Simulation summary

r²SCAN predicts that ZnO (space group P63mc) doped with 1.2×10²¹ cm⁻³ In (2.78% of the Zn sublattice) (ordered array of charge-neutral dopants, undoped r2SCAN cell parameters, dopant point group 3m) (remark: not checked against measurements) has an average first-shell distance around indium of 2.066 Å, a smallest interatomic separation between In and its nearest neighbors (NN) of 2.062 Å, a maximum nearest-neighbor (NN) distance d_max of In of 2.079 Å, an In off-center displacement of 0.02 Å and a mean radius R1 of the replaced atom's first coordination shell in the dopant-free host of 1.973 Å. r²SCAN predicts that indium-doped SiGe (F-43m) with a dopant concentration of 8.7×10²⁰ atoms/cm³ (3.7% of the silicon replaced) (long-range-ordered alloy, periodic impurities in the neutral charge state, lattice vectors from r2SCAN before doping, defect point group -43m) (remark: not checked against measurements) has an average first-shell distance around indium of 2.543 Å, an In off-center displacement of 0.00 Å and a mean radius R1 of the replaced atom's first coordination shell in the dopant-free host of 2.402 Å. r²SCAN gives indium-doped SiGe (F-43m) with a dopant concentration of 3.7×10²⁰ atoms/cm³ (1.56% of the germanium replaced) (long-range-ordered alloy, periodic impurities in the neutral charge state, lattice vectors from r2SCAN before doping, defect point group -43m) (remark: not checked against measurements) an average first-shell distance around indium of 2.514 Å, an In off-center displacement of 0.00 Å and a mean radius R1 of the replaced atom's first coordination shell in the dopant-free host of 2.402 Å. r²SCAN gives 3C-SiC (F-43m) at a substitutional In doping level of 4.5×10²⁰/cm³ (0.926% of C sites) (ordered array of charge-neutral dopants, undoped r2SCAN cell parameters, dopant point group -43m) (remark: not checked against measurements) an average first-shell distance around indium of 2.292 Å, an In off-center displacement of 0.00 Å, a M_tot per dopant of 1 μ_B and a mean radius R1 of the replaced atom's first coordination shell in the dopant-free host of 1.887 Å. r²SCAN gives indium-doped Si₃Ge (P-4m2) containing 2.5×10²⁰ cm⁻³ of substitutional In_Si (0.694% of that sublattice) (ordered alloy, periodic array of neutral dopants, site beside 2 Si and 2 Ge, at the undoped r2SCAN lattice, site symmetry mm2) (remark: not checked against measurements; another form is close in energy, and other methods may prefer it) an average first-shell distance around indium of 2.540 Å, a smallest interatomic separation between In and its nearest neighbors (NN) of 2.520 Å, a maximum nearest-neighbor (NN) distance d_max of In of 2.560 Å, an In off-center displacement of 0.03 Å, a mean radius R1 of the replaced atom's first coordination shell in the dopant-free host of 2.379 Å and an average linear lattice strain if the cell were allowed to relax of 0.099 %. r²SCAN predicts that ZnO (space group P63mc) with 2.08% In occupancy of the Zn sites (8.8×10²⁰ In atoms per cm³) (ordered array of charge-neutral dopants, undoped r2SCAN cell parameters, dopant point group 3m) (remark: not checked against measurements) has an average first-shell distance around indium of 2.067 Å, a smallest interatomic separation between In and its nearest neighbors (NN) of 2.063 Å, a maximum nearest-neighbor (NN) distance d_max of In of 2.078 Å, an In off-center displacement of 0.01 Å and a mean radius R1 of the replaced atom's first coordination shell in the dopant-free host of 1.973 Å. r²SCAN gives Si (Fd-3m) substitutionally doped with 1.5×10²¹ cm⁻³ In (3.12 at.%) (ordered array of charge-neutral dopants, undoped r2SCAN cell parameters, dopant point group -43m) (remark: not checked against measurements) an average first-shell distance around indium of 2.521 Å, an In off-center displacement of 0.00 Å and a mean radius R1 of the replaced atom's first coordination shell in the dopant-free host of 2.357 Å.